r²SCAN predicts that S₃SeSi₂ (C2/c, #15) has a net moment of 0.00 μB/atom.
r²SCAN predicts that Ce₄Co₃FeSi₄ (P4̄2m, #111) has a net moment of 0.23 μB/atom.